Simulation summary

compound, space group, system, theory, remark, isotropic ²⁹Si hyperfine parameter A_iso [MHz], anisotropic part b of the silicon-29 hyperfine interaction (where A∥ = a + 2b) [MHz]
diamond cubic silicon, -, "substitutional S impurity (S_Si), charge +1, spin 1/2, about Td symmetry, nucleus: Si with 4 Si at 2.35 to 2.37 Å, 3.77 Å from the atom with the most spin, mean of 12 alike", DD-PBE0 on HSE06 geometries, the isotropic part lacks core polarization, -10.0, -0.62
4H-SiC, P63mc, "Sc on Si's site next to interstitial F, 4H polytype, charge +1, spin 1/2, on the quasi-cubic site of Si, about Cs symmetry, nucleus: Si with 4 C at 1.84 to 1.97 Å and 1 Sc at 2.60 Å, 1.88 Å from the atom with the most spin", PBEsol on HSE06 geometries, the isotropic part lacks core polarization, 11.0, -0.91